DFT results

hydroxylated bixbyite In2O3(111) with 3.4 bridging OH/nm², reaction O-InMe2* + O3 → O-InMe(OOOMe)* (oxidant's insertion; following O-H* + InMe3 → O-InMe2* + CH4; the grafted In is bonded to one O and one OH of the surface), 1.78 nm² slab cell by r2SCAN+rVV10 (remark: the saddle may be that of another motion) => In-O distance at the transition state (a bond that the reaction forms) 2.17 Å, C-O distance at the transition state (a bond that the reaction forms) 2.65 Å, In-C distance at the transition state (a bond that the reaction breaks) 2.98 Å, lower bound on the transition state's imaginary frequency 89 cm-1
Y/W co-doped tetragonal Hf0.5Zr0.5O2 (P42/nmc) with 6.25% Y and 3.12% W on the cation sites, zero external stress, random alloy modelled by one Zr15Hf14Y2WO64 SQS by r2SCAN+rVV10 => effective coordination number of Y 7.7, mean bond length of Y 2.310 Å, effective coordination number of Hf 6.6, mean bond length of Hf 2.138 Å, effective coordination number of Zr 6.7, mean bond length of Zr 2.153 Å
reaction of the HF2⁻ anion with Si(OH)2F–OSi(OH)3 (model compound for SiO2) that cleaves the Si–O linkage in water, etchant at 1 mol/L, no additional explicit waters, associative path by ωB97M-V/SMD//B3LYP-D4 (remark: this method missed its lab check; with so few waters the separated reactants lie too high, so the etchant seems too reactive) => electronic energy of the reactant complex relative to the separated reactants -69.3 kJ/mol, electronic energy of the first transition state relative to the separated reactants (Si-F forms) -53.0 kJ/mol, electronic energy of the intermediate relative to the separated reactants (adduct) -78.4 kJ/mol, electronic energy of the second transition state relative to the separated reactants (Si-O breaks and H transfer) -30.0 kJ/mol, electronic energy of the product complex relative to the separated reactants -102.5 kJ/mol
Si dangling bond back-bonded to three Si atoms near the SiO2/Si(001) interface, 0.7 Å into the Si from interface 2, total charge -1, reaction: Si-H + H in a bond of the channel → bare Si + H2 by HISS (remark: one path at one site in one model; the bonds that change differ from those named; the same calculation in HSE06 missed its lab check) => energy of the initial state relative to the neutral dangling bond alone, H2 in the gas and an electron at the conduction edge of Si -0.15 eV, energy of the transition state relative to the neutral dangling bond alone, H2 in the gas and an electron at the conduction edge of Si 0.87 eV, energy of the final state relative to the neutral dangling bond alone, H2 in the gas and an electron at the conduction edge of Si -0.23 eV
HfO2 in Pca21, no. 29, La_Hf–Ta_Hf, charge -1, spin 1/2, about C1 symmetry, nucleus: O with 1 Ta at 1.94 Å, 1 Hf at 2.05 Å and 1 La at 2.41 Å, 1.94 Å from the atom with the most spin by r2SCAN on HSE06 geometries (remark: the electron may be partly the host's own) => quadrupole coupling eQVzz/h of ¹⁷O -1.38 MHz, net spin on the atom (in its Voronoi cell) 0.036 electrons
short-circuited Rh(111)/Pca2_1-HfO2(001)/Rh(111) heterostructure, 8 cation layers thick, fcc Rh strained to match the film, abrupt interfaces, single domain, polarization referenced to cubic fluorite by PBEsol on r2SCAN+rVV10 geometries (remark: the same calculation in r2SCAN+rVV10 missed its lab check; the electrode is strained by up to 5.8%; includes any change in the interface's bonding) => change in the electron barrier on polarization switching (pointing away from the electrode minus toward it) -0.67 eV
bare 4H-polytype SiC(11-20), C atom (bonded to H and 2 C; one of 2 alike) of intact adsorbed pyridine, θ = 0.93 nm⁻² by r2SCAN on r2SCAN+rVV10 geometries => Bader charge of C (ground state) -0.06 e, Bader charge of C (with the core hole, counting its charge) -1.22 e, adsorbate's gain of Bader electrons with the core hole (which overstates the charge transfer) 0.38, range of the initial-state C 1s shifts over the like atoms (highest less lowest) 0.17 eV
low-cristobalite SiO2(101) (single-silanol coverage: 4.9 nm⁻²), band of the bend of OH bonded to Si (mixed with the Si-O stretch of OH bonded to Si; motion of the slab's own bonds; the lower in wavenumber of 2 such; 2 modes per cell) at the reacting site before the step O-Hf(C5H5)(OH)2* + H2O → O-Hf(OH)3* + CpH (earlier: HfCp(NMe2)3 binds at O-H and loses NMe2 as HNMe2, then H2O replaces the grafted group's NMe2 with OH, releasing HNMe2 (twice)), lateral cell size 1.6 nm² by r2SCAN+rVV10 (remark: such values missed their lab check in r2SCAN+rVV10) => harmonic wavenumber of the band's lowest mode 998 cm-1, harmonic wavenumber of the band's highest mode 1013 cm-1